Calculated properties

1. a-InGaZnO4 at a low density of 5.53 g/cm³, O atom (bonded to 1 In and 2 Ga; 4.00 Å from the defect) at interstitial H (charge +1; as a hydroxyl; nearest metals Zn at 2.5 Å, Ga at 2.5 Å, Zn at 2.5 Å, Ga at 2.7 Å and Zn at 3.0 Å): LAK on r2SCAN geometries (remark: such values missed their lab check; a learned potential made the glass) quadrupole coupling C_Q of ¹⁷O 4.48 MHz